Computed values

We ran transition-state theory on PBE0-D3(BJ) on the gas-phase reaction InH2(NEtMe) → InH2(NHMe) + C2H4 (remark: not checked against measurements) and found that its log10 of the high-pressure-limit unimolecular rate constant k∞ in s⁻¹ at 200 °C is -15.7, its log10 of the high-pressure-limit unimolecular rate constant k∞ in s⁻¹ at 300 °C is -10.5 and its log10 of the high-pressure-limit unimolecular rate constant k∞ in s⁻¹ at 400 °C is -6.9.
When the reaction Mo(PhEt)2* → Mo(cyclo[C(CHCH3)CHCHCHCHCH])(PhEt)* + H* on Mo(110) precovered with 9.1 H per nm² (1.75 nm² cell, PhEt: ethylbenzene) is calculated with r²SCAN+rVV10//rev-vdW-DF2 (remark: the same calculation in rev-vdW-DF2 missed its lab check on clean surfaces' barriers; any barrier to entering the layer is left out), the transition-state energy relative to the gas-phase reactant is -1.93 eV.
We ran r²SCAN with semicore states on the 96 O atoms in InGaZnO₄ with an amorphous structure (melt-quench model no. 6, without defects) (remark: such values missed their lab check; a learned potential made the glass) and found that its average absolute nuclear quadrupole coupling constant C_Q of ¹⁷O across all sites is 3.27 MHz, its mean absolute ¹⁷O quadrupolar coupling constant C_Q over the 34 sites coordinated by 3 metal atoms is 4.63 MHz, its mean absolute ¹⁷O quadrupolar coupling constant C_Q over the 59 sites coordinated by 4 metal atoms is 2.57 MHz and its mean absolute ¹⁷O quadrupolar coupling constant C_Q over the 3 sites coordinated by 5 metal atoms is 1.75 MHz.
We ran PBEsol on HSE06 geometries on an O interstitial neighboring a C self-interstitial in 4H-silicon carbide (4H polytype, charge -1, spin 1/2, about Cs symmetry, nucleus: Si with 4 C at 1.76 to 1.89 Å, 1.76 Å from the atom with the most spin) (remark: the isotropic part lacks core polarization) and found that its isotropic HFCC of ²⁹Si is 20.8 MHz and its silicon-29 dipolar hyperfine coupling constant (A∥ − A_iso)/2 is 0.47 MHz.